Crystal & Space group & Functional & Remark & ΔE$_{mix}$ vs. P$\bar{6}$2m Co$_{5}$Al and P$\bar{6}$2m Co$_{5}$Ti [meV/atom] \\
\hline
AlTiCo$_{10}$ & Imm2 & DFT (LDA) & doubtful: it includes the strain energy of another functional's geometry & 20.43 \\